DFT results

When melt-quenched amorphous Hf0.5Y0.33Zr0.17OxNy (N/(N+O) = 0.22) is calculated with r²SCAN+rVV10 (remark: a learned potential made the glass), the amorphous limit of thermal conductivity (Cahill–Pohl) at 300 K is 0.93 W m⁻¹ K⁻¹, the Cahill–Pohl κ_min in the high-temperature limit is 1.0 W m⁻¹ K⁻¹, the longitudinal sound velocity is 5.19 km/s and the transverse acoustic velocity is 2.67 km/s.